## amorphous In-Ga-Zn oxide (In:Ga:Zn = 4:1:1), Ga atom (bonded to 4 O; 3.91 Å from the defect) at interstitial H (charge -1; as a hydroxyl; nearest metals In at 2.4 Å, In at 2.4 Å, In at 2.5 Å, In at 2.9 Å and Ga at 3.0 Å)
LAK on r2SCAN geometries results
remark: such values missed their lab check; a learned potential made the glass; metals trap two of the electrons, and in HSE06 such forms are almost never as stable as charge +1; includes a lasting rearrangement of the glass
NQCC C_Q for Ga-71: 17.4 MHz

## α-quartz silicon(IV) oxide (space group P3221), O vacancy, most stable configuration of each charge state
HSE06 hybrid DFT results
remark: not checked against measurements
Fermi level above E_V at which the stable charge state changes between +2 and 0, for a hydrostatic volume change of -1.5%: 2.490 eV
Fermi level above E_V at which the stable charge state changes between +2 and 0, for a hydrostatic volume change of +1.5%: 2.514 eV
defect level E(+2/0) − E_v, (001) biaxial strain of -2%: 2.493 eV
defect level E(+2/0) − E_v, (001) biaxial strain of +2%: 2.519 eV
ε(+2/0) − E_VBM for the lowest-energy orientation under [100] uniaxial stress at -1% strain: 2.494 eV
ε(+2/0) − E_VBM for the lowest-energy orientation under [100] uniaxial stress at +1% strain: 2.497 eV

## Ge:B (Fd-3m, 3.12 at.% substitutional, N_B = 1.4×10²¹ cm⁻³), periodic charge-neutral doping, pristine r2SCAN lattice constants, SOC not included, using the L-valley conduction band edge
HSE06 on r2SCAN geometries results
remark: not checked against measurements
number of free holes per dopant atom: 1

## Rh(110) slab with a single Br-for-Rh substitution at 4.0 Å depth
RPBE on rescaled rev-vdW-DF2 geometries results
remark: the same calculation in rev-vdW-DF2 missed its lab check on pure metals
substitution energy of Br for Rh (Br referenced to gas-phase HBr minus ½ H2, Rh to solid Rh): 3.49 eV
E_seg (vs. equivalent site 5.2 Å deep, negative when this site is preferred): -0.05 eV

## interstitially incorporated Mo in amorphous Zr2Al2O7, charge state +4, E_F at midgap, averaged over the lowest-energy site of each cell
HSE06 on r2SCAN geometries results
remark: not checked against measurements; a learned potential made the glass
solution energy relative to a free Mo atom: -5.07 eV

## fluorinated monoclinic ZrO2(-111), with 18.0 F per nm², surface Zr atom (bonded to 5 F and 4 O; 2.1 Å below the surface's top heavy atom; one of 3 alike)
r2SCAN ΔSCF on r2SCAN+rVV10 geometries results
remark: its lab check passed, but had no case like this; the surface is metastable, as it has a lower form; its calibration, in a metal, may not carry over; less sure for a transition metal in a compound
Zr 3d5/2 XPS binding energy on the vacuum scale with single-line experimental calibration: 190.34 eV

## a (110) superlattice of rutile TiO2 and SnO2, 1 and 3 cation planes in turn, stress-free, space group Pm, the ideal rutile cell's axes a ≤ b, single domain at 0 K and fixed strain
r2SCAN+rVV10 with PBEsol's Born charges and ε∞ results
remark: this method missed its lab check; undoped rutile TiO2 comes out much too soft
finite-field dielectric constant along the stacking direction between ±1 MV/cm: 15.7
P(1 MV/cm) − P(0) normal to the layers: 1.31 μC/cm²
capacitive energy density with an electric field of 1 MV/cm across the layers: 0.65 J/cm³

## a-Si3N4 surface bearing 4.3 NH2 groups and 4.3 NH groups per nm², tricarbonyl(cycloheptatriene)molybdenum adsorbed on a full inhibitor layer of acetylacetone (enol) (bound by Hacac + NH2* → C5H7O2* + NH3; 3.4 per nm²), in-plane cell area 1.16 nm²
transition-state theory on r2SCAN+rVV10 results
remark: not checked against measurements; one patch of a glass that a learned potential made; the slab has a lower form; with estimated vibrations
molecular desorption activation energy from the local Arrhenius slope at 250 °C: 0.54 eV
log10 of the frequency factor for molecular desorption in s⁻¹ at 250 °C: 17.9
150 °C rate constant for desorption as the intact molecule, as log10(k/s⁻¹): 11.5
250 °C rate constant for desorption as the intact molecule, as log10(k/s⁻¹): 12.7

## amorphous In-Ga-Zn oxide (In:Ga:Zn = 5:1:6), Zn atom (neighbours O at 1.92, 1.94, 1.97 and 2.03 Å; nearest metal Zn at 2.89 Å; 2.39 Å from the defect) at interstitial H (charge +1; as a hydroxyl; nearest metals Zn at 2.4 Å, Zn at 2.6 Å, In at 2.7 Å, In at 2.9 Å and Zn at 3.0 Å)
HSE06 on r2SCAN geometries results
remark: such values missed their lab check; a learned potential made the glass
⁶⁷Zn quadrupole coupling C_Q (eQV_zz/h): 13.6 MHz
asymmetry parameter of the nuclear quadrupole interaction: 0.76

## substitutional N at the O site in low-density amorphous InGaZnO4 (ρ = 4.75 g/cm³), O site, original bond lengths 1.80 Å (Ga), 1.91 Å (Zn), 2.10 Å (Zn)
DD-PBE0 results
remark: a learned potential made the glass; not checked against measurements, and a related check on crystals missed; one site in one model
(+1/-1) thermodynamic transition level below the conduction band edge: 1.59 eV
(+1/-1) thermodynamic transition level above the valence band edge: 2.67 eV

## CNH2 adsorbed on Ni-terminated δ-Ni2Si(100) (axes b < a < c)
r2SCAN+rVV10//rev-vdW-DF2 results
remark: the same calculation in rev-vdW-DF2 missed its lab check
reaction energy to form it from the gases CH4, NH3 and H2: 1.75 eV

## gaseous AlH(NMe2)2⁺, doublet, cation of: bis(dimethylamido)hydridoaluminium
ωB97X-D3(BJ) results
minimum Hirshfeld fragment spin population ρ_s among the NMe₂ ligands: 0.04
maximum Hirshfeld spin population on a single dimethylamido ligand: 0.93

## shorted thin-film capacitor of wurtzite-structured Al0.67Sc0.33N(0001) with Al-terminated RuAl(001) as top and bottom electrodes, single-domain ordered alloy film of 8 cation planes, less abundant cation in zigzag chains, atomically sharp contacts to CsCl-type RuAl strained to the film
PBEsol on r2SCAN+rVV10 geometries results
remark: the same calculation in r2SCAN+rVV10 missed its lab check; the electrode is strained by up to 5.5%; includes any change in the interface's bonding
electron barrier with polarization pointing away from the electrode minus that with it pointing toward the electrode: -0.07 eV

## hydrogenated amorphous silicon carbide (SiC:H) with 42% H (modelled as Si40C44H60), reaction Si-Si + H2 → Si-H + H-Si of one molecule with one Si-Si bond, at one 2.28 Å bond picked as typical, with the attacked Si bonded to 2 C and 2 Si, and the leaving Si to 3 C and 1 Si at angles of 103°, 112° and 117° to the bond, at the transition state
r2SCAN+rVV10 results
remark: the glass is a bond-switching model; other bonds change too; leaves out any barrier to the bond's final parting
net charge on the attacked Si by Bader partitioning: 2.13 e
net Bader charge on the departing Si: 2.50 e
partial charge (Bader) on the attacking H of the molecule: -0.49 e
Bader charge of the transferred hydrogen: -0.70 e

## AlN (0001) face covered with adsorbed hydrogen, reaction GaCl3(g) + H* → GaCl2* + HCl(g) (exchange with a surface group; the molecule's Cl atom bonds to the surface group's H atom, and the rest of the molecule stays on the surface) at a surface Al atom, θ(H) = 3/4, in-plane cell area 1.00 nm²
rev-vdW-DF2//r2SCAN+rVV10 results
remark: not checked against measurements
activation energy from the adsorbed state: 1.51 eV
apparent barrier referenced to separated reactants: -0.42 eV

## N_i in a supercell of a-HfO2 between TaN(001) electrode slabs with an added 4.8 O per nm², 1.6 angstrom from the electrode's outer atomic plane at interface no. 1, 8.0×10¹³ per square centimetre
HSE06 hybrid DFT results
remark: one site in one model; not checked against measurements
E^f at E_F of the metal electrode, vs. N2 molecules: 0.55 eV

## wurtzite-structure Al0.75Sc0.25N with 8.33% of its cation sites occupied by B, film orientation (0001), -1% biaxial strain, Al32Sc12B4N48 simulation cell, one quasi-random structure
DFT (PBEsol) results
remark: the same calculation in r2SCAN+rVV10 missed its lab check
k_t^2: 13.8 %

## zinc-blende indium monoarsenide (space group F-43m), Se substituting for As, net charge +1 per defect, number density 1 x 10^20/cm^3, scattering by free charge carriers excluded
r2SCAN + T-matrix and Boltzmann transport results
remark: this method missed its lab check on dopants that give free carriers; the host's gap nearly or wholly closes in this functional
average inverse relaxation time for phonon-defect scattering at 0.5 THz (mass term only): 7.9e-05 ns⁻¹
average inverse relaxation time for phonon-defect scattering at 1 THz (mass term only): 0.0021 ns⁻¹
average inverse relaxation time for phonon-defect scattering at 1.5 THz (mass term only): 0.032 ns⁻¹
average inverse relaxation time for phonon-defect scattering at 2 THz (mass term only): 0.023 ns⁻¹

## amorphous mixed oxide of indium, gallium and zinc in the atomic proportions 2:1:2, O atom (of a hydroxyl; neighbours Ga at 2.00 Å (which has 5 O), In at 2.22 Å (6 O), In at 2.26 Å (5 O); H at 0.983 Å; 0.98 Å from the defect) at interstitial H (charge -1; as a hydroxyl; nearest metals Ga at 2.3 Å, In at 2.4 Å, Zn at 2.7 Å, In at 2.7 Å and Zn at 2.8 Å)
HSE06 ΔSCF on r2SCAN geometries results
remark: a learned potential made the glass; it may ionize in a larger cell; metals trap two of the electrons, and in HSE06 such forms are almost never as stable as charge +1; without the cell's charged background, about 0.2 eV higher per unit of positive charge
E_B(O 1s) − ⟨E_B(O 1s, defect-free film)⟩: 1.71 eV

## gas-phase reaction NbEt5 + H2O → NbEt4(OH) + C2H6
r2SCAN-D4//PBE0-D3(BJ) results
remark: not checked against measurements
reaction enthalpy at 298 K: -170.4 kJ/mol

## amorphous mixed oxide of indium, gallium and zinc in the atomic proportions 1:1:4, O atom (of a hydroxyl; neighbours Zn at 1.98 Å (which has 5 O), Zn at 1.99 Å (4 O); H at 0.973 Å; 0.97 Å from the defect) at interstitial H (charge -1; as a hydroxyl; nearest metals Zn at 2.2 Å, Zn at 2.4 Å, Zn at 2.4 Å, Ga at 2.6 Å and In at 2.9 Å)
LAK ΔSCF on r2SCAN geometries results
remark: a learned potential made the glass; it may ionize in a larger cell; metals trap two of the electrons, and in HSE06 such forms are almost never as stable as charge +1; without the cell's charged background, about 0.2 eV higher per unit of positive charge
E_B(O 1s) − ⟨E_B(O 1s, defect-free film)⟩: 1.02 eV

## gas-phase reaction SiCl3(CH2CH2CH3) + Si(O)(OSiH3)3 → SiCl3(CHCH2CH3) + Si(OH)(OSiH3)3, second reactant: a molecular model of a non-bridging oxygen, which is an Si-O radical; surface modeled: silica
ωB97X-D3(BJ) results
distance between the C and H atoms of the reacting bond in the first reactant: 1.10 Å
first-reactant Mayer bond order for the C–H bond that undergoes reaction: 0.90
reaction-centre C charge in the first reactant by Hirshfeld partitioning: -0.19 e

## PH3* → PH2* + H* on Al/Ir-terminated IrAl(110)
rev-vdW-DF2 results
d_TS(P-H), breaking bond: 1.50 Å
absolute value of the transition-state imaginary frequency, frozen slab: 147 cm-1
q_Bader(ads) at the TS: 0.16 e
zero-point vibrational energy correction to the forward reaction barrier: -0.06 eV

## tetragonal tin monophosphide, after r2SCAN structural relaxation
LAK + Boltzmann transport with a constant relaxation time results
remark: the same calculation in r2SCAN missed its lab check on Hall coefficients for a constant mean free path; so anisotropic that a polycrystal's value can lie far from the mean
ordinary Hall coefficient R_0 at 295 K in a weak field parallel to a (negative for electron-like carriers): -3.21 ×10⁻¹⁰ m³/C
295 K low-field ordinary Hall coefficient (B along c, electrons negative, holes positive): -2.33 ×10⁻¹⁰ m³/C
orientation-averaged normal Hall coefficient at 295 K (low field, negative for n-type conduction): -2.91 ×10⁻¹⁰ m³/C